Simulation summary

Formula, System, Method, Remark, Relative energy of the final state (zero = neutral passivated site alone + H2O gas) [eV]
Ge dangling bond with two Ge and one O back bonds near the Ge(001)/GeO2 interface, "0.9 Å into the Ge from interface 1, total charge 0, reaction: Ge-H + H2O → Ge-OH + H2", RPBE, one path at one site in one model; an end point may not be fully relaxed; the products have a lower arrangement; not checked against measurements, 1.29
Si DB (SiO2≡Si•) near the SiO2/strained Si0.75Ge0.25(110) interface (Si0.75Ge0.25 lattice-matched to Si), "1.4 Å into the amorphous SiO2 from interface 1, total charge 0, reaction: Si-H + H2O → Si-OH + H2", RPBE, one path at one site in one model; the products have a lower arrangement; not checked against measurements, 0.42
"a Si dangling bond (backed by one Ge, one O and one Si) near the interface of HfO2/SiO2 on Si0.75Ge0.25(001) strained to Si", "0.6 Å into the Si0.75Ge0.25 from interface 1, the upper (001) face of Si0.75Ge0.25 against SiO2, total charge 0, reaction: Si-H + H2O → Si-OH + H2", r²SCAN, one path at one site in one model; the products have a lower arrangement; not checked against measurements, 0.18